Calculated properties

Task: estimate the PBEsol result for Sn_4/ML-MoTe<sub>2</sub> (ML = monolayer) (unreacted on the surface) (remark: the same calculation in r2SCAN+rVV10 missed its lab check).
Answer: relative energy of the upright or heaped isomer with respect to the flat-lying isomer 0.60 eV